DFT results

* trigonal NiTe₂(0001)/hexagonal ZnO(0001)A interface: r²SCAN+rVV10 (remark: this method failed a lab check: work of separation) interface separation energy 0.927 J m-2
* P42/mnm ZnF2(100) on Fm-3m HgF2(110): r²SCAN+rVV10 interface separation energy 0.667 J m-2, minimum distance across the interface d_min 2.01 angstrom, interface dipole 1.72 eV
* ZnTe/MgS on ZnSe0.55Te0.45(001): HSE06 + SOC ΔEc (MgS relative to ZnTe) -0.249 eV, ΔEv (ZnTe relative to MgS) 2.55 eV, computed energy gap of ZnTe 2.02 eV, computed energy gap of MgS 4.32 eV
* V(110) in contact with Sr-ended orthorhombic perovskite-type SrZrO₃(101): r²SCAN+rVV10 with HSE06 band edges electron injection barrier 0.779 eV
* Pd(111) on HfO2(210) (polar orthorhombic hafnia structure): r²SCAN+rVV10 with HSE06 band edges electron injection barrier 3.39 eV
* VW (Pm3̄m, #221): DFT-r2SCAN density ρ 13.53 g/cm3, decomposition energy (negative if stable) 3 meV per atom, cohesive energy (E_coh) 6.40 eV per atom, density of states at the Fermi level 0.86 per eV per atom
* (130)-oriented BBaCsF₄H₄O₄Zn surface (I4̄, #82): DFT-r2SCAN (remark: perhaps lowered by a distortion) surface energy γ 0.35 J m-2
* hexagonal Co(0001)/cubic ZnS(111)B interface, lattice match 2: r²SCAN+rVV10 minimum distance across the interface d_min 2.21 angstrom, interface dipole -0.605 eV
* CaHfN₂ (R3̄m, #166): DFT-PBEsol magnetization M 0.00 μB per atom
* Cd₂F₄Sb₂Sr₃ (I4/mmm, #139): DFT-HSE06 computed VBM–CBM gap 1.67 eV
* (303̄1)-oriented TeZr₂ surface (P6̄2m, #189): DFT-r2SCAN surface energy γ 1.00 J m-2
* Fm-3m TiN(100) on Cmcm LaRh(010): r²SCAN+rVV10 interface separation energy 1.08 J m-2, minimum distance across the interface d_min 2.64 angstrom, work function of TiN minus that of LaRh -0.00528 eV
* cubic NbC(100)/B1 NaI(100) interface: r²SCAN+rVV10 (remark: this method failed a lab check: work of separation) interface separation energy 0.400 J m-2
* fcc Cu(100)/fcc Co(100) interface, lattice match 2: r²SCAN+rVV10 interface separation energy 4.41 J m-2, minimum distance across the interface d_min 2.53 angstrom, work function of Cu minus that of Co 0.157 eV
* Fm-3m Pt(110) on Pm-3m CsPbF3(110): r²SCAN+rVV10 minimum distance across the interface d_min 2.10 angstrom, interface dipole 1.29 eV
* Hf2Te (C2/m): DFT-r2SCAN V/N 24.1 A^3/atom
* tetragonal PdHg(101)/rhombohedral CaSnF₆(112̄0) interface: r²SCAN+rVV10 minimum distance across the interface d_min 2.38 angstrom, interface dipole 0.0958 eV
* Rh(001) in contact with Al₂O₃(0001) (corundum type): r²SCAN+rVV10 interface spacing 2.08 angstrom
* HfOTi₃ (Pm3̄m, #221), partner: Mg(0001): DFT-r2SCAN work of adhesion at the interface with Mg(0001) calculated with the r2SCAN functional 2.24 J m-2, ratio of work of adhesion to work of cohesion for the interface with Mg(0001) (DFT-r2SCAN) 1.83
* cubic BaF₂(110)/monoclinic ScTaO₄(110) heterojunction, lattice match 2: r²SCAN+rVV10 with HSE06 band edges ΔEv (BaF₂ relative to ScTaO₄) -2.78 eV, ΔEc (BaF₂ relative to ScTaO₄) 0.265 eV
* cubic CsF(100)/hexagonal InN(112̄0) heterojunction: r²SCAN+rVV10 with HSE06 band edges ΔEv (CsF relative to InN) -4.05 eV, ΔEc (CsF relative to InN) 2.62 eV
* tetragonal Mo₂N(001)/orthorhombic SrZrO₃(010) interface: r²SCAN+rVV10 (remark: this method failed a lab check: work of separation) interface separation energy 2.56 J m-2
* L12 VRh₃(100)/tetragonal BaTe₂(101): r²SCAN+rVV10 with HSE06 band edges (remark: this method failed a lab check: a barrier's change between two metals on one substrate) electron injection barrier 1.15 eV, hole injection barrier -0.0730 eV
* Ca₄GeHf₃O₁₂ (P1̄, #2): DFT-HSE06 computed minimum direct energy gap 5.89 eV, computed fundamental gap including spin–orbit effects 5.83 eV